DFT results

Compound; Case; Method; Remark; Mean ΔE_rxn from zero up to this coverage [eV]; Mean reaction energy between 0.8 nm⁻² and this coverage [eV]
initially bare Ge(100), with buckled dimers (p(2×2)), after adsorbing 1.6 S per nm²; reaction 1/2 S2(g) → S(surface), 1.28 nm² cell; RPBE//r²SCAN+rVV10; "r2SCAN+rVV10 missed its lab check on metals; a rebuilt layer, which a real surface needn't reach"; -1.46; -1.82